GaAs [F-43m, no. 216] (compressive loading in the [110] direction, uniaxial stress state) was studied in r2SCAN, where its distance between the Ga-As neighbours that the load stretches most (at 10% compressive strain) equals 2.441 Å, its distance between the Ga-As neighbours that the load stretches most (at 12% compressive strain) equals 2.437 Å and its distance between the Ga-As neighbours that the load stretches most (at 14% compressive strain) equals 2.434 Å.